DFT results

Within DFT (r2SCAN), amorphous Ru70Ta30 with one Ru atom replaced by Bi (avg. over sites) (remark: not checked against measurements; a learned potential made the glass; only 1 site gave a value; sites were chosen for an easy hop of the host's atom) is found to have a dopant–vacancy pair binding energy, adjacent Ru vacancy, positive if attractive of 0.80 eV and an Em into a neighbouring V_Ru of 0.40 eV.

amorphous Ru50Ta50 with one Ru atom replaced by Hf (avg. over sites) was studied in RPBE on r2SCAN geometries (remark: not checked against measurements; a learned potential made the glass; only 1 site gave a value; sites were chosen for an easy hop of the host's atom), where its dopant–vacancy pair binding energy, adjacent Ru vacancy, positive if attractive equals 0.13 eV.